DFT results

With r²SCAN, we obtain for the (001) orthorhombic HfNb$_2$C$_3$ surface (Immm) a surface energy σ of 1.69 J/m2.
With r²SCAN, we obtain for the (10$\bar{1}$1) hexagonal Sc$_2$Pd$_3$Ag$_3$ surface (P6$_3$/mmc) a surface energy σ of 1.28 J/m2.
Calculations on the (123) tetragonal MgCdBr$_4$ surface (I$\bar{4}$) with r²SCAN yield a surface energy σ of 0.19 J/m2.
Calculations on the (011) surface of Au3Al(NO2)4(NO3)16 (P-1) with r2SCAN+rVV10 (remark: may be polar) yield a surface energy σ of 0.30 J/m2.
With r2SCAN+rVV10, we obtain for the (31$\bar{1}$) monoclinic Zr$_5$N$_2$ surface (C2/c) a surface energy σ of 2.37 J/m2.
Calculations on the (001) monoclinic Ba$_2$GaGeP surface (P2$_1$/m) with r²SCAN yield a surface energy σ of 0.33 J/m2.
Calculations on the (001) orthorhombic LiSrBS$_3$ surface (Pnma) with r²SCAN yield a surface energy σ of 0.34 J/m2.
With r²SCAN, we obtain for the (001) monoclinic LiNi$_4$O$_5$ surface (C2/m) a surface energy σ of 0.99 J/m2.
Calculations on the (10-13) surface of GeAs4Te7 (P-3m1) with r2SCAN+rVV10 yield a surface energy σ of 0.37 J/m2.
Calculations on the (001) Ti3P-type La$_3$Ge surface (P4$_2$/n) with r²SCAN yield a surface energy σ of 0.82 J/m2.
With r²SCAN, we obtain for the (001) surface of La3SiO2N3 (Fmm2) (remark: may be polar) a surface energy σ of 1.41 J/m2.
Calculations on the (20$\bar{1}$) monoclinic Ti$_8$C$_3$N$_2$ surface (C2/m) with r²SCAN yield a surface energy σ of 1.99 J/m2.
With r²SCAN, we obtain for the (10$\bar{1}$2) hexagonal Zr$_5$Ir$_3$ surface (P6$_1$22) a surface energy σ of 1.98 J/m2.
Calculations on the (121) surface of Bi2(SeO3)3 (Pnma) with r²SCAN yield a surface energy σ of 0.30 J/m2.
With r2SCAN+rVV10, we obtain for the (101) kesterite Ag$_2$ZnSiSe$_4$ surface (remark: perhaps lowered by a distortion) a surface energy σ of 0.50 J/m2.
With GGA-PBEsol, we obtain for the (10$\bar{1}$0) WC-type TaN surface a surface energy σ of 3.04 J/m2.
Calculations on the (101) surface of Y2Ni9Ga (Cmmm) with r²SCAN yield a surface energy σ of 2.01 J/m2.
Calculations on the (101) orthorhombic ZnSnAsP surface (I2$_1$2$_1$2$_1$) with r²SCAN yield a surface energy σ of 0.71 J/m2.
Calculations on the (321) cubic GdMn$_3$V$_4$O$_{12}$ surface (Im$\bar{3}$) with r2SCAN+rVV10 yield a surface energy σ of 1.73 J/m2.
With r²SCAN, we obtain for the (100) monoclinic LaIrO$_4$ surface (P2$_1$/c) a surface energy σ of 0.75 J/m2.
With r²SCAN, we obtain for the (111) tetragonal Sc$_2$FeIr$_5$B$_2$ surface (P4/mbm) a surface energy σ of 2.59 J/m2.
Calculations on the (332) surface of Zr4CuSi (P4/mcc) with r²SCAN yield a surface energy σ of 1.89 J/m2.
With r²SCAN, we obtain for the (010) orthorhombic Er$_2$Au surface (Pnma) a surface energy σ of 1.26 J/m2.
Calculations on the (110) tetragonal RbAlTe$_2$ surface (I4/mcm) with r2SCAN+rVV10 yield a surface energy σ of 0.28 J/m2.